DFT results

| crystal | space group | system | functional | calculated E_gap [eV] | observed |
|---|---|---|---|---|---|
| (100)-oriented triclinic Pt2Cu13 surface | P-1, triclinic | 10.6 Å film | r2SCAN | 0.0 | - |
| TiVS2 | P-31m | - | WC | 0.0 | - |
| Zr2Al3 | P4/m | (110) surface, 14.0 Å film | r2SCAN+D3(BJ) | 0.0 | - |
| chalcopyrite CuGaTe2 | - | - | r2SCAN | 0.8 | band gap 1.18 eV (chalcopyrite) |
| (11-20)-oriented α-Ga2O3 surface | R-3c, rhombohedral | 10.0 Å film | HISS | 4.3 | bulk Ga2O3 (α, corundum, R-3c): band gap 5.1 eV |
| (100)-oriented tetragonal CaRhGa3 surface | I4mm, tetragonal | 12.6 Å film | HSE06 | 0.0 | - |
| monoclinic Zr2TaSe6 | C2/m, monoclinic | atomically thin sheet, 1 layer | r2SCAN+D3(BJ) | 0.0 | - |
| (100)-oriented tetragonal LuAgTe2 surface | P-42_1m, tetragonal | 6.9 Å film | HISS | 2.5 | - |
| (110)-oriented tetragonal IrPtNi3Al5 surface | P4mm, tetragonal | 8.2 Å film | LDA | 0.0 | - |
| monoclinic Cd2Ga8P8SeS | Pm, monoclinic | - | HSE06 | 2.3 | - |
| (11-20)-oriented rhombohedral YNi4ZnSn2 surface | R-3m, rhombohedral | 8.4 Å film | HISS | 0.0 | - |
| orthorhombic LaCrB4 | Cmmm, orthorhombic | - | TPSS | 0.0 | - |
| monoclinic SbSeO | C2, monoclinic | atomically thin sheet, 3 layers | HSE06+D3(BJ) | 2.0 | - |
| (100)-oriented orthorhombic Ni3Cu2Ga surface | Cmmm, orthorhombic | 7.3 Å film | HSE06 | 0.0 | - |
| (110)-oriented tetragonal Hf3TiPd2 surface | P4mm, tetragonal | 9.1 Å film | HSE06 | 0.0 | - |
| FePd2Ni6 | C2/m | (010) surface, 7.1 Å film | HSE03 | 0.0 | - |
| orthorhombic B2PN | Amm2, orthorhombic | - | rev-vdW-DF2 | 0.3 | - |
| (100)-oriented monoclinic Pb4SSe3 surface | P2_1/m, monoclinic | 8.6 Å film | WC | 1.1 | - |
| (010)-oriented monoclinic Y6BiSe5 surface | C2/m, monoclinic | 12.3 Å film | HISS | 0.0 | - |
| In2Ga3P4As | Cm | (010) surface, 8.0 Å film | PBEsol | 1.1 | - |
| (110)-oriented tetragonal PbSn2SSe2 surface | I4/mmm, tetragonal | 14.8 Å film | r2SCAN | 0.3 | - |
| (001)-oriented tetragonal La5SiTe4 surface | I4/m, tetragonal | 12.7 Å film | PBEsol | 0.0 | - |
| Ta3SiGe4 | P-43m | - | HSE06 | 0.0 | - |
| monoclinic Au2Ag3 | C2/m, monoclinic | - | HSE06 | 0.0 | - |